First-principles data

## Ir3PtGa4 in P4/mmm
DFT-r2SCAN results
worst-axis ρ_0λ: 15.5 ×10⁻¹⁶ Ω m²